DFT results

crystal  system  method  remark  shift of the onset of the O K-edge absorption (relative to the same atom without the defect) [eV]  shift of the centroid of the O K-edge absorption (relative to the same atom without the defect) [eV]
a-InGaZnO$_4$ (low density, 5.53 g/cc)  O atom (neighbours Ga at 1.85 Å (which has 4 O), Ga at 1.87 Å (4 O), In at 2.21 Å (5 O); 2.94 Å from the defect) at an O vacancy (charge 0; the missing O was bonded to 2 In and 1 Ga; nearest metals Ga at 1.8 Å, In at 1.8 Å, In at 2.7 Å, Ga at 2.9 Å and Zn at 3.3 Å)  r2SCAN with half a core hole  such values missed their lab check; a learned potential made the glass  -0.33  0.06